DFT results

the NaCl-type MnTe(111) surface (outermost layer a half layer of Mn, subsurface Te) was studied in r2SCAN+rVV10, where its occupied surface-state energy referenced to the valence band top equals 0.24 eV and its isotropic part of the surface stress tensor (positive for tension) equals -1.5 N/m.
The (011) surface of Re3S4Br in P21/c (ending in Br over S) was studied in r2SCAN meta-GGA, where its occupied surface-state energy referenced to the valence band top equals 0.38 eV, its surface LUMO depth below the bulk conduction band minimum equals 0.71 eV and its isotropic part of the surface stress tensor (positive for tension) equals 0.0 N/m.
the BaPO3F(110) surface in P21/c (outermost layer F, subsurface O and O) was studied in r2SCAN meta-GGA, where its occupied surface-state energy referenced to the valence band top equals 0.55 eV, its surface LUMO depth below the bulk conduction band minimum equals 0.17 eV and its isotropic part of the surface stress tensor (positive for tension) equals 0.5 N/m.
Within r2SCAN+rVV10, the C4H4BrCsN2O3(001) surface in P21/c (outermost layer H, subsurface O) is found to have an occupied surface-state energy referenced to the valence band top of 0.22 eV and an isotropic part of the surface stress tensor (positive for tension) of 0.0 N/m.
Within r2SCAN meta-GGA, the BaF4(010) surface in P21/m (outermost layer BaF4, subsurface BaF4) is found to have an occupied surface-state energy referenced to the valence band top of 0.42 eV and an isotropic part of the surface stress tensor (positive for tension) of 0.7 N/m.
The (10-11) surface of Mn2TiO6 in P-31m (ending in O over O and Mn) was studied in r2SCAN+U, where its occupied surface-state energy referenced to the valence band top equals 0.25 eV, its surface LUMO depth below the bulk conduction band minimum equals 0.12 eV and its isotropic part of the surface stress tensor (positive for tension) equals 1.0 N/m.
Within r2SCAN+rVV10, the (011) surface of BaGdAuSe3 in Cmcm (ending in Au over Se) is found to have an occupied surface-state energy referenced to the valence band top of 0.47 eV and an isotropic part of the surface stress tensor (positive for tension) of 0.7 N/m.
The (11-1) surface of Fe(SO4)F in C2/c (ending in O over S, O and 2 O) was studied in r2SCAN+U, where its occupied surface-state energy referenced to the valence band top equals 0.86 eV and its isotropic part of the surface stress tensor (positive for tension) equals 0.7 N/m.
the BaAl4Sb2O12(100) surface in I4/m (outermost layer a half layer of Ba, subsurface 2 O) was studied in r2SCAN meta-GGA, where its occupied surface-state energy referenced to the valence band top equals 1.29 eV, its surface LUMO depth below the bulk conduction band minimum equals 1.67 eV and its isotropic part of the surface stress tensor (positive for tension) equals 1.6 N/m.
Within r2SCAN meta-GGA, the (010) surface of Sr2YOsO6 in P21/c (ending in O over O and Sr) is found to have an occupied surface-state energy referenced to the valence band top of 0.11 eV and an isotropic part of the surface stress tensor (positive for tension) of 0.5 N/m.
the CrTiMoO6(100) surface in P42nm (outermost layer 3 O, subsurface CrTiMo) was studied in r2SCAN+U, where its occupied surface-state energy referenced to the valence band top equals 0.48 eV and its isotropic part of the surface stress tensor (positive for tension) equals 1.0 N/m.
The (11-20) surface of NdPO4 in P6222 (ending in half a plane of O over half a plane of O, half a plane of Nd2P2, half a plane of O, 2 O, half a plane of O and NdP) was studied in r2SCAN meta-GGA (remark: 4f levels left out), where its occupied surface-state energy referenced to the valence band top equals 0.51 eV and its isotropic part of the surface stress tensor (positive for tension) equals 1.4 N/m.
the NiAlCr4S8(310) surface in F-43m (outermost layer NiCrS2 (out of NiAlCr2S4), subsurface a half layer of Cr2S4, AlCrS2 (out of NiAlCr2S4) and Cr2S4) was studied in r2SCAN meta-GGA, where its occupied surface-state energy referenced to the valence band top equals 0.22 eV and its isotropic part of the surface stress tensor (positive for tension) equals 0.3 N/m.
Within r2SCAN meta-GGA, the Ca2TaN3(110) surface in Cmc21 (outermost layer N, subsurface CaTaN) is found to have an occupied surface-state energy referenced to the valence band top of 0.22 eV, a surface LUMO depth below the bulk conduction band minimum of 1.66 eV and an isotropic part of the surface stress tensor (positive for tension) of 1.6 N/m.
the BaF3(001) surface in Pmmn (outermost layer 2 F, subsurface Ba) was studied in r2SCAN meta-GGA, where its occupied surface-state energy referenced to the valence band top equals 0.12 eV and its isotropic part of the surface stress tensor (positive for tension) equals 1.2 N/m.
the FeVO4(011) surface in Cmcm (outermost layer 3 O, subsurface O) was studied in r2SCAN+U, where its occupied surface-state energy referenced to the valence band top equals 0.45 eV and its isotropic part of the surface stress tensor (positive for tension) equals 0.2 N/m.
The (113) surface of rorisite (CaClF) in P4/nmm (ending in Cl over Ca) was studied in r2SCAN meta-GGA, where its occupied surface-state energy referenced to the valence band top equals 0.35 eV and its isotropic part of the surface stress tensor (positive for tension) equals 0.2 N/m.
the Cu3Nb2O8(12-2) surface in P-1 (outermost layer CuO3, subsurface CuNb2O2) was studied in r2SCAN meta-GGA, where its occupied surface-state energy referenced to the valence band top equals 0.32 eV, its surface LUMO depth below the bulk conduction band minimum equals 0.17 eV and its isotropic part of the surface stress tensor (positive for tension) equals 1.0 N/m.
Within r2SCAN meta-GGA, the pseudocubic Si3P4(110) surface in P-43m (outermost layer a half layer of SiP2, subsurface P) is found to have an occupied surface-state energy referenced to the valence band top of 0.20 eV and an isotropic part of the surface stress tensor (positive for tension) of 1.9 N/m.
the RhSi3P3(101) surface in P21 (outermost layer Si, subsurface 2 P) was studied in r2SCAN meta-GGA, where its occupied surface-state energy referenced to the valence band top equals 0.38 eV, its surface LUMO depth below the bulk conduction band minimum equals 0.57 eV and its isotropic part of the surface stress tensor (positive for tension) equals 1.3 N/m.
the brannerite-type CuV2O6(010) surface in C2/m (outermost layer a half layer of CuV2O6, subsurface CuV2O6) was studied in r2SCAN meta-GGA, where its occupied surface-state energy referenced to the valence band top equals 0.29 eV, its surface LUMO depth below the bulk conduction band minimum equals 0.23 eV and its isotropic part of the surface stress tensor (positive for tension) equals 1.4 N/m.
the Mg2SiO4(0001) surface in P-3m1 (outermost layer a half layer of Mg, subsurface O) was studied in r2SCAN meta-GGA, where its occupied surface-state energy referenced to the valence band top equals 0.55 eV, its surface LUMO depth below the bulk conduction band minimum equals 2.40 eV and its isotropic part of the surface stress tensor (positive for tension) equals -3.7 N/m.
the K2S3(010) surface in Cmc21 (outermost layer S, subsurface 2 S) was studied in r2SCAN+rVV10, where its occupied surface-state energy referenced to the valence band top equals 0.52 eV and its isotropic part of the surface stress tensor (positive for tension) equals 0.1 N/m.
the NaCl-type BaSe(210) surface (outermost layer a half layer of BaSe, subsurface BaSe) was studied in r2SCAN+rVV10, where its occupied surface-state energy referenced to the valence band top equals 0.37 eV and its isotropic part of the surface stress tensor (positive for tension) equals 0.4 N/m.
Within r2SCAN+rVV10, the (331) surface of Cs2SnI6 in Fm-3m (ending in CsI3 over Sn) is found to have an occupied surface-state energy referenced to the valence band top of 0.26 eV and an isotropic part of the surface stress tensor (positive for tension) of 0.2 N/m.
the SrMg2V2O8(110) surface in I41cd (outermost layer a half layer of O, subsurface O (out of MgV2O4), MgV2O3 (out of MgV2O4), a half layer of O and O) was studied in r2SCAN meta-GGA, where its occupied surface-state energy referenced to the valence band top equals 1.61 eV and its isotropic part of the surface stress tensor (positive for tension) equals 0.2 N/m.
the BaNb2V2O11(01-12) surface in R-3m (outermost layer a half layer of O, subsurface O) was studied in r2SCAN meta-GGA, where its occupied surface-state energy referenced to the valence band top equals 0.81 eV and its isotropic part of the surface stress tensor (positive for tension) equals -1.3 N/m.
the CrMoO4F(100) surface in P4/nmm (outermost layer O, subsurface CrMoO2F) was studied in r2SCAN+U, where its occupied surface-state energy referenced to the valence band top equals 0.30 eV, its surface LUMO depth below the bulk conduction band minimum equals 0.23 eV and its isotropic part of the surface stress tensor (positive for tension) equals 0.4 N/m.
the Sr2SnS5(041) surface in P21212 (outermost layer S (out of SnS5), subsurface Sr4S3, 2 S, SnS4 (out of SnS5) and Sn) was studied in r2SCAN meta-GGA, where its occupied surface-state energy referenced to the valence band top equals 0.96 eV and its isotropic part of the surface stress tensor (positive for tension) equals 0.6 N/m.
Within r2SCAN+rVV10, the CsGaTe2(110) surface in C2/c (outermost layer GaTe2, subsurface CsTe) is found to have an occupied surface-state energy referenced to the valence band top of 0.11 eV, a surface LUMO depth below the bulk conduction band minimum of 0.15 eV and an isotropic part of the surface stress tensor (positive for tension) of 0.0 N/m.
Within r2SCAN meta-GGA, the defect spinel Zn2Ti3O8(110) surface (outermost layer a half layer of Ti2O4, subsurface 2 O) is found to have an occupied surface-state energy referenced to the valence band top of 0.18 eV and an isotropic part of the surface stress tensor (positive for tension) of -0.8 N/m.
Within r2SCAN+rVV10, the Bi2Se3(101) surface in P21/m (outermost layer Bi2Se3, subsurface Bi2Se3) is found to have an occupied surface-state energy referenced to the valence band top of 0.18 eV and an isotropic part of the surface stress tensor (positive for tension) of -0.1 N/m.